Simulation summary

When a substrate-free Hf₀.₅Zr₀.₅O₂ film 6 cation layers thick, cut parallel to the (001) plane of the monoclinic P21/c crystal (alternating Hf and Zr planes, 2 H₂O adsorbed per 27 Å² cell on each surface) is calculated with PBEsol on r2SCAN+rVV10 geometries (remark: not checked against measurements; sensitive to the arrangement of H), the magnitude of the difference between its faces' vacuum levels is 0.23 eV.

We ran PBEsol on r2SCAN+rVV10 geometries on a vacuum-separated ZrO₂ (001) slab containing 6 cation planes and constructed from the tetragonal structure (space group P42/nmc) (indexed with a = 3.6 Å, b = 3.6 Å, c = 5.2 Å, coverage of 2 H₂O per 26 Å² on each surface) (remark: not checked against measurements; the film left that phase as it relaxed, and what it became depends on the search; sensitive to the arrangement of H) and found that its magnitude of the difference between its faces' vacuum levels is 0.00 eV.

When the 6-cation-layer α-Ga₂O₃(112̄0) slab (corundum, R3̄c) in vacuum (indexed with a = 5.0 Å, b = 5.0 Å, c = 13.4 Å, coverage of 2 H₂O per 39 Å² on each surface) is calculated with r2SCAN on r2SCAN+rVV10 geometries (remark: not checked against measurements; sensitive to the arrangement of H), the magnitude of the difference between its faces' vacuum levels is 0.00 eV.

We ran r2SCAN on r2SCAN+rVV10 geometries on a free-standing (-101) film of 8 cation layers cut from monoclinic (P21/c) HfO2 (with 1 NH3 taken up on each face per 35 Å² cell) (remark: not checked against measurements; sensitive to the arrangement of H) and found that its magnitude of the difference between its faces' vacuum levels is 0.81 eV.

When I41/amd TiO₂ (anatase) as a freestanding (001) slab 6 cation layers thick (2×2 slab, coverage of 3 NH₃ per 57 Å² on each face) is calculated with r2SCAN on r2SCAN+rVV10 geometries (remark: not checked against measurements; sensitive to the arrangement of H), the magnitude of the difference between its faces' vacuum levels is 0.57 eV.

We ran PBEsol on r2SCAN+rVV10 geometries on the 12-cation-layer α-Al₂O₃(101̄0) slab (corundum, R3̄c) in vacuum (indexed with a = 4.8 Å, b = 4.8 Å, c = 13.0 Å, coverage of 2 NH₃ per 62 Å² on each surface) (remark: not checked against measurements; sensitive to the arrangement of H) and found that its magnitude of the difference between its faces' vacuum levels is 0.00 eV.